Computed values

## trigonal Pb2Si4CGe5 (P3m1), at 6 GPa
rVV10 results
density of states N(E) averaged over approximately EF ± 0.4 eV: 0.384 states/eV per atom

## orthorhombic MoTa (Cmmm)
TPSS results
density of states N(E) averaged over approximately EF ± 0.4 eV: 0.776 states/eV per atom

## NbMo3S6Se2 (P3m1)
LDA results
density of states N(E) averaged over approximately EF ± 0.4 eV: 0.193 states/eV per atom

## trigonal ReMo2NbS8 (P3m1)
LDA results
density of states N(E) averaged over approximately EF ± 0.4 eV: 0.377 states/eV per atom

## rhombohedral Ta5Zr3C8 (R-3m), +0.8% uniaxial strain along [0001]
GGA-PBEsol results
density of states N(E) averaged over approximately EF ± 0.4 eV: 0.284 states/eV per atom
E_strain: 0.982 meV atom⁻¹
uniaxial stress (tension positive): 3.555 GPa

## orthorhombic WTa2C3 (Cmcm)
GGA-PBE results
density of states N(E) averaged over approximately EF ± 0.4 eV: 0.384 states/eV per atom

## hexagonal ReMo3S8 (P-6m2), -3% biaxial strain in the (0001) plane
PBE+D3(BJ) results
density of states N(E) averaged over approximately EF ± 0.4 eV: 0.211 states/eV per atom
largest on-site spin moment: 0.000 μ_B
E_strain: 21.94 meV atom⁻¹
mean biaxial stress (tension positive): -7.315 GPa

## orthorhombic Ni5Co5HfCa (Cmm2), -3.6% uniaxial strain along [010], other dimensions held
LDA results
density of states N(E) averaged over approximately EF ± 0.4 eV: 1.361 states/eV per atom
spin polarisation in the vicinity of the Fermi level: -37.73 %
largest on-site spin moment: 1.242 μ_B
uniaxial stress (tension positive): -11.89 GPa

## hexagonal NbMo3S8 (P-6m2)
rev-vdW-DF2 results
density of states N(E) averaged over approximately EF ± 0.4 eV: 0.204 states/eV per atom

## hexagonal ordered Ba0.5Sr0.5Pt5 (P6/mmm)
r²SCAN results
density of states N(E) averaged over approximately EF ± 0.4 eV: 0.667 states/eV per atom

## monoclinic V3Li3S5Se (Cm)
GGA-PBE results
density of states N(E) averaged over approximately EF ± 0.4 eV: 0.475 states/eV per atom

## trigonal Nb4Ta3ZrN8 (P3m1), at 9 GPa
r²SCAN results
density of states N(E) averaged over approximately EF ± 0.4 eV: 0.211 states/eV per atom

## trigonal Al2NP (P3m1)
PBE+D3(BJ) results
density of states N(E) averaged over approximately EF ± 0.4 eV: 0.188 states/eV per atom

## SrLiSn (P63/mmc), +0.5% biaxial strain in the (0001) plane
TPSS results
remark: doubtful
density of states N(E) averaged over approximately EF ± 0.4 eV: 0.231 states/eV per atom

## trigonal BiSn2Cu7Ag2 (P3m1)
r²SCAN results
density of states N(E) averaged over approximately EF ± 0.4 eV: 0.227 states/eV per atom

## trigonal Mo2WTaSe8 (P3m1)
r²SCAN results
density of states N(E) averaged over approximately EF ± 0.4 eV: 0.186 states/eV per atom

## WNbS4 (P-3m1)
vdW-DF-cx results
remark: doubtful
density of states N(E) averaged over approximately EF ± 0.4 eV: 0.352 states/eV per atom

## monoclinic ordered Ta0.5Nb0.5Si2 (P2), +3.38% shear strain between [001] and [100]
GGA-PBEsol results
density of states N(E) averaged over approximately EF ± 0.4 eV: 0.309 states/eV per atom
E_strain: 7.409 meV atom⁻¹
stress in shear: 4.853 GPa

## monoclinic GeSi3C3Sn (Pm)
PW91 results
density of states N(E) averaged over approximately EF ± 0.4 eV: 0.082 states/eV per atom

## monoclinic Pt3VSe8 (P2/m)
GGA-PBE results
density of states N(E) averaged over approximately EF ± 0.4 eV: 0.391 states/eV per atom
spin polarisation in the vicinity of the Fermi level: 49.21 %
largest on-site spin moment: 1.452 μ_B

## orthorhombic NiPd3Si8 (Cmmm)
RPBE results
density of states N(E) averaged over approximately EF ± 0.4 eV: 0.312 states/eV per atom

## LiCuZr4Sb6 (I-42m), -2% uniaxial strain along [110]
GGA-PBEsol results
density of states N(E) averaged over approximately EF ± 0.4 eV: 0.560 states/eV per atom
uniaxial stress (tension positive): -1.543 GPa

## trigonal Ni7IrSi4 (P-3m1)
revPBE results
density of states N(E) averaged over approximately EF ± 0.4 eV: 0.542 states/eV per atom

## Ti2Nb3CrN6 (P3m1), +1% uniaxial strain along [11-20]
GGA-PBEsol results
density of states N(E) averaged over approximately EF ± 0.4 eV: 0.434 states/eV per atom
spin polarisation in the vicinity of the Fermi level: -0.72 %
largest on-site spin moment: 2.186 μ_B
E_strain: 1.148 meV atom⁻¹
uniaxial stress (tension positive): 3.746 GPa